Calculated properties

phenol adsorbed on bare NiAl(110), coverage 1.08 per nm², intact
functional: r2SCAN+rVV10
closest bonding distance of adsorbate O to surface Al: 2.19 Å
largest Δd(C-O) on adsorption: 0.032 Å
largest Δd(O-H) on adsorption: 0.013 Å

reaction Al(acac)(CH3)* → Al(acac)* + CH3* on Al/Ir-terminated IrAl(110), acac: acetylacetonate
functional: optB88-vdW//rev-vdW-DF2
remark: the same calculation in rev-vdW-DF2 missed its lab check
forward barrier E$_{a}$,fwd, referenced to the adsorbed reactant: 0.95 eV

wurtzite GaN with Lu on 16.7% of the cation sites, (0001) film at +3% biaxial strain, one quasi-random Ga40Lu8N48 cell, single domain
functional: DFT (LDA)
remark: the same calculation in r2SCAN+rVV10 missed its lab check
substrate-clamped piezoelectric constant d$_{33}$,f in the out-of-plane direction: 8.12 pm/V

Si dangling-bond defect of the Si_2O≡Si type near the interface of Al$_{2}$O$_{3}$ on Si(001), 0.6 Å into the Si from interface 1, the upper (001) face of Si against Al2O3, total charge 0, reaction: Si• + HF → Si-F + H
functional: RPBE
remark: one path at one site in one model; a route with other bond changes is lower; the released atom ends up bonded, not free; not checked against measurements
apparent reaction barrier measured from the isolated neutral dangling bond and gaseous HF: 1.29 eV

an isolated pair of neutral P and Tl atoms, lowest electronic state found, relative to the separate atoms
functional: scalar-relativistic ωB97M-V
remark: not checked against measurements; lacks spin-orbit coupling, which matters here
interaction energy ΔE$_{int}$ at 1 Å: 139.9 eV
interaction energy ΔE$_{int}$ at 1.1 Å: 89.25 eV
interaction energy ΔE$_{int}$ at 1.2 Å: 57.77 eV
interaction energy ΔE$_{int}$ at 1.3 Å: 37.55 eV
interaction energy ΔE$_{int}$ at 1.4 Å: 24.24 eV
interaction energy ΔE$_{int}$ at 1.5 Å: 15.36 eV

α-cristobalite SiO$_{2}$(101) terminated by 4.9 non-geminal single silanol groups per nm², reaction O-Hf(C5H5)(NMe2)2* + H → O-Hf(C5H5)(NMe2)* + HNMe2 (ligand's removal by a hydrogen atom; following O-H* + HfCp(NMe2)3 → O-Hf(C5H5)(NMe2)2* + HNMe2; the grafted Hf is bonded to one O of the surface), surface cell area 1.63 nm²
functional: r2SCAN+rVV10
ΔE$_{ZPE}$ of the TS with respect to the separated reactants: 0.14 eV

TeOF + F⁺ dissociation channel of isolated TeOF$_{2}$⁺
functional: ωB97M-V//ωB97X-D3(BJ)
remark: not checked against measurements
E$_{diss}$ at 0 K: 10.50 eV

InGaZnO$_{4}$ (amorphous, low density, 5.24 g/cm³), O atom (bonded to 3 In and 1 Ga; 3.50 Å from the defect) at an O vacancy (charge +2; the missing O was bonded to 2 Ga and 1 Zn; nearest metals Zn at 2.3 Å, Ga at 2.5 Å, Ga at 2.7 Å, In at 3.3 Å and Ga at 3.8 Å)
functional: DFT (r2SCAN)
remark: such values missed their lab check; a learned potential made the glass; includes a lasting rearrangement of the glass
nuclear quadrupole coupling constant C_Q of ¹⁷O: -2.51 MHz
asymmetry parameter of the nuclear quadrupole interaction: 0.72

one Ga atom filling a single Al vacancy in the top atomic layer of the Al-terminated (110) facet of Al$_{3}$Ta
functional: BEEF-vdW on rescaled rev-vdW-DF2 geometries
remark: the same calculation in rev-vdW-DF2 missed its lab check on pure metals
substitution energy of Ga for Al (Ga referenced to gas-phase GaH$_{3}$ minus 3/2 H$_{2}$, Al to solid Al): -1.52 eV
E$_{seg}$ (vs. equivalent site 5.3 Å deep, negative when this site is preferred): -0.44 eV

the first transition state in the aqueous cleavage of the Si-Ge bond of Si(GeH3)(OH)2-GeH3 (a cluster model of SiGe) by water (helped by F⁻), 3 further explicit waters, etchant at 1 mol/L, direct path with no adduct; at this point: Si-O forms, Si-Ge breaks and H transfer
functional: ωB97M-V/SMD//B3LYP-D4
Si(central)–Ge(leaving) Wiberg index: 0.36
net atomic charge of the silicon centre from intrinsic atomic orbitals: 1.42 e
IAO partial charge of the leaving germanium atom: -0.27 e
WBI of the forming Si–O bond: 0.55

pre-reaction complex of the gas-phase ligand exchange MoOF$_{4}$ + AlH(CH$_{3}$)$_{2}$ → MoH(O)F$_{3}$ + Al(CH$_{3}$)$_{2}$F, multiplicity = 1
functional: ωB97X-V
Mo–C bond length (additional bond between the reactants): 2.54 Å
Mo-C MBO (additional reactant–reactant bond): 0.49
Hirshfeld group charge Q of the atoms originating from the first reactant: 0.09 e

MoHCp adsorbed on Mo/N-terminated β-Mo2N(001)
functional: RPBE//rev-vdW-DF2
remark: the same calculation in rev-vdW-DF2 missed its lab check
formation energy relative to Mo(s), CH$_{4}$(g) and H$_{2}$(g): 6.00 eV

the reaction Ti(CH3)2(Cp)* → Ti(CH3)2* + (Cp)* on Si-terminated C49-TiSi2(021) (axes a < c < b)
functional: rev-vdW-DF2
remark: this method missed its lab check
forward barrier E$_{a}$,fwd, referenced to the adsorbed reactant: 1.68 eV

gas-phase dissociative electron attachment e⁻ + NbCl4(SMe) → NbCl4 + SMe⁻
functional: B2GP-PLYP-D3(BJ)//ωB97X-D3(BJ)
remark: not checked against measurements
reaction threshold energy from thermochemistry at 0 K: 0.57 eV

reaction RhCp(CO)2* → RhCp(CO)* + CO* on Rh(111) precovered with 1.3 (Cp) per nm², 1.57 nm² surface supercell
functional: optB88-vdW//rev-vdW-DF2
remark: the same calculation in rev-vdW-DF2 missed its lab check on clean surfaces' barriers
E$_{TS}$ − E(gas-phase reactant): -3.16 eV

gas-phase reaction TiEtCl3 → TiEtCl2 + Cl
functional: a collision-limit estimate on PBE0-D3(BJ)
remark: not checked against measurements
maximum possible log10 k∞ at 200 °C, k∞ in s⁻¹: -27.7
maximum possible log10 k∞ at 300 °C, k∞ in s⁻¹: -19.9
maximum possible log10 k∞ at 400 °C, k∞ in s⁻¹: -14.4

reaction CH* → C* + H* on Si-terminated TaSi$_{2}$(10$\bar{1}$2)
functional: optB88-vdW//rev-vdW-DF2
remark: not checked against measurements; the surface itself rearranges
energy change of the surface reaction, each species adsorbed on its own: 0.79 eV

intermediate in the aqueous cleavage of the Hf-N bond of Hf(OH)3-NHHf(OH)3 (a cluster model of the oxidised surface of a nitride of Hf) by HF2⁻, 3 further explicit waters, etchant at 1 mol/L, a path on which the metal first binds the new group; at this point: with the bond whole and a new group other than water on the metal
functional: ωB97M-V/SMD//B3LYP-D4
Hf(central)–N(leaving) Wiberg index: 0.47
net atomic charge of the hafnium centre from intrinsic atomic orbitals: 1.74 e
IAO partial charge of the leaving nitrogen atom: -0.99 e
new-bond Hf–F Wiberg index: 0.63

a Si dangling bond (backed by three C) with Sb in place of the Si near the interface of SiO2 on the polar faces of 4H-SiC, 0.8 Å into the 4H-SiC from interface 1, the Si face, (0001), of 4H-SiC against SiO2
functional: hybrid DFT (HSE06)
remark: one site in one model; one charge is only metastable; this method missed its lab check
Fermi level above the 4H-SiC VBM at which charge states +2 and +1 have equal formation energy: -0.41 eV

Pca2₁ HfO$_{2}$ with 3.12% Mg on cation sites, compensated by vacancies on 1.56% of O sites, (111) epitaxial film, biaxial strain of -3%, alloy modelled by one Hf$_{31}$MgO$_{63}$ SQS, spatially uniform switching where the spacer layers turn polar and the polar layers turn into spacers
functional: r2SCAN+rVV10
average relative displacement of anions and cations on polarization reversal: 0.583 Å
path-averaged Z* per anion: -1.96 e

the gas-phase ion-pair formation e⁻ + SiF3(OH) → SiF2(OH)⁺ + F⁻ + e⁻
functional: PBE0-D3(BJ)//ωB97X-D3(BJ)
remark: not checked against measurements
reaction threshold energy from thermochemistry at 0 K: 11.88 eV

non-crystalline Ga-Zn oxide of metal composition Ga:Zn = 5:1, Ga atom (bonded to 4 O; 3.79 Å from the defect) at interstitial H (charge -1; as H on metal; nearest metals Ga at 1.7 Å, Ga at 2.0 Å, Ga at 2.5 Å, Zn at 2.9 Å and Ga at 3.1 Å)
functional: LAK on r2SCAN geometries
remark: such values missed their lab check; a learned potential made the glass; usually not the lowest form at this charge
⁷¹Ga C_Q: 14.1 MHz

vdW stack of 4 WSe$_{2}$ monolayers in AbA/BcB/AbA/BaB registry, stacking listed bottom to top, anions in uppercase
functional: rev-vdW-DF2
remark: not checked against measurements
interlayer distance between the facing atomic planes of layers 1 and 2 from the bottom: 3.183 Å
interlayer distance between the facing atomic planes of layers 2 and 3 from the bottom: 3.184 Å
interlayer distance between the facing atomic planes of layers 3 and 4 from the bottom: 3.176 Å

single O$_{2}$ molecule in an interstitial position in amorphous 1:3 In-Zn oxide, void-adjacent site average, E$_{F}$ = E$_{CBM}$, vs. O$_{2}$(g)
functional: HISS
remark: a learned potential made the glass; not checked against measurements, and a related check on crystals missed; without dispersion
defect formation energy, q = 0: 1.58 eV
defect formation energy, q = -1: 0.31 eV
defect formation energy, q = -2: -0.46 eV

lutetium monosilicide in Cmcm, Lu-rich by 0.2 at.%
functional: r2SCAN + dilute-defect thermodynamics
remark: this method missed its lab check on diffusion in compounds; a lower path may exist
effective activation energy for diffusion via Si vacancies along the b axis at 300 °C (formation + migration): 4.70 eV
E$_{a}$ = E$_{f}$ + E$_{m}$ for diffusion along [010] mediated by Lu antisite-vacancy pairs at 300 °C, effective value: 4.12 eV
E$_{a}$ = E$_{f}$ + E$_{m}$ for diffusion along [010] mediated by Si antisite-vacancy pairs at 300 °C, effective value: 11.92 eV
Q$_{eff}$ for b-axis diffusion via divacancies at 300 °C, E$_{f}$ + E$_{m}$: 5.48 eV

non-crystalline Ga-Zn oxide of metal composition Ga:Zn = 1:2, Zn atom (neighbours O at 2.00, 2.03 and 2.03 Å; H at 1.60 Å; nearest metal Zn at 2.79 Å; 1.6 Å from the defect) at interstitial H (charge -1; as H on metal; nearest metals Zn at 1.6 Å, Zn at 1.8 Å, Zn at 2.8 Å, Zn at 3.2 Å and Ga at 3.3 Å)
functional: LAK on r2SCAN geometries
remark: such values missed their lab check; a learned potential made the glass; usually not the lowest form at this charge; includes a lasting rearrangement of the glass
nuclear quadrupole coupling constant C_Q of ⁶⁷Zn: 26.2 MHz
asymmetry parameter of the nuclear quadrupole interaction: 0.68

MoCl adsorbate on the Si termination of hexagonal MoSi$_{2}$(10$\bar{1}$1)
functional: r2SCAN+rVV10//rev-vdW-DF2
remark: the same calculation in rev-vdW-DF2 missed its lab check
formation energy relative to Mo(s), HCl(g) and H$_{2}$(g): -1.22 eV

monoclinic hafnium(IV) oxide, Cu interstitial (Cu$_\text{i}$), μ$_{tot}$(q = 0) = 1 μB, μ$_{tot}$(q = -1) = 0 μB
functional: HISS
remark: one charge is never the lowest (negative U); the host also self-traps holes; such values missed their lab check
emission FWHM at 0 K for hole capture in charge state -1: 0.52 eV

Al_Ta substitutional defect in amorphous Ta$_{50}$N$_{32}$O$_{18}$, site-averaged
functional: DFT (r2SCAN)
remark: not checked against measurements; a learned potential made the glass; some hops don't start from their lowest state; sites were chosen for an easy hop of the host's atom
impurity–vacancy binding energy with a neighboring V_Ta (positive values mean attraction): 0.41 eV

β-Ga2O3 in C2/m, interstitial Ti, in the growth that favours it most, with chemical potentials relative to the elements of -3.27 eV for Ti
functional: r2SCAN with HSE06 band edges + a hydrogenic model with r2SCAN's band mass
remark: a lower state may be missing; not checked against measurements
formation energy (charge +1, Fermi level at VBM): 1.96 eV
formation energy (charge 0, Fermi level at VBM): 6.13 eV

reaction chain-C6* → CCCCC* + C* on Al/Co-terminated CoAl(110), chain-C6: a chain of bare carbon atoms
functional: rev-vdW-DF2
remark: this method missed its lab check
forward barrier E$_{a}$,fwd, referenced to the adsorbed reactant: 1.39 eV

gas-phase dissociative electron attachment e⁻ + BMe(OiPr) → B(OiPr) + CH3⁻
functional: PBE0-D3(BJ)//ωB97X-D3(BJ)
remark: not checked against measurements
reaction threshold energy from thermochemistry at 0 K: 2.68 eV